First-principles data

monoclinic Cu2 Ga3 Y2 (C2/m, No. 12)
functional: DFT (r2SCAN)
reflectivity (450 nm): 48 %
reflectivity (550 nm): 52 %
reflectivity (633 nm): 55 %
reflectivity (650 nm): 56 %

tetragonal Ba1 Mg2 Sn2 (P4/nmm, No. 129)
functional: DFT (r2SCAN)
avg. Im ε_inter for λ from 800 to 2500 nm: 9.8

monoclinic Pd6 Rh1 Ta2 (C2/m, No. 12)
functional: DFT (r2SCAN)
ΔHf: -0.4 eV per atom

tetragonal As1 F1 Mn1 Sr1 (P4/nmm, No. 129)
functional: DFT (r2SCAN)
Curie-Weiss temperature θCW: -2530 K

monoclinic Bi4 S9 Sb2 (C2/c, No. 15)
functional: r2SCAN+rVV10
dNN(Sb–S): 2.51 Å
dNN(Bi–S): 2.62 Å

hexagonal Ca1 Ga1 Ge5 Mn6 (P-6m2, No. 187)
functional: DFT (r2SCAN)
ΔHf: -0.2 eV per atom

CsMgVCl6 (C2)
functional: r2SCAN+U+rVV10
hole effective mass along the b axis: 8.0 m₀
effective hole mass 16° away from the [10−1] direction: 24 m₀

monoclinic Am1 Na1 O4 Ti1 (P21/m, No. 11)
functional: DFT (r2SCAN)
total spin moment M_spin with spin–orbit coupling (SOC): 5.84 μB per formula unit

orthorhombic Ag1 Hf2 Sc1 (Pmma, No. 51)
functional: DFT (r2SCAN)
Vzz(Sc): -2.31 ×10²¹ V/m²
scandium electric field gradient (EFG) asymmetry parameter: 0.48
Sc quadrupolar coupling magnitude: 12.3 MHz
highest ν_NQR(Sc): 2.57 MHz
Vzz(Ag): -1.06 ×10²¹ V/m²
silver electric field gradient (EFG) asymmetry parameter: 0.55

tetragonal Ce1 Eu1 O8 V2 (I-4m2, No. 119)
functional: DFT (r2SCAN)
Ce 5d electron count per atom (filled states): 1.2
DOS-weighted average of E − EF over occupied Ce 5d states: -4.99 eV
Ce 4f electron count per atom (filled states): 1.0
DOS-weighted average of E − EF over occupied Ce 4f states: -1.35 eV
Eu 5d electron count per atom (filled states): 1.0
DOS-weighted average of E − EF over occupied Eu 5d states: -4.76 eV

orthorhombic Ba2 Rh5 Si4 (Fmmm, No. 69)
functional: DFT (r2SCAN)
ρλ figure of merit along the worst transport axis: 37.2 ×10⁻¹⁶ Ω m²

tetragonal C1 Ca1 Cu1 Mn1 (P4/nmm, No. 129)
functional: DFT (r2SCAN)
modulus of rigidity (G): 40.5 GPa
Young's modulus E: 105 GPa
Poisson's ratio: 0.30
density ρ: 4.79 g cm⁻³
bulk modulus under hydrostatic loading: 87.0 GPa
elastic anisotropy index Aᵁ: 4.2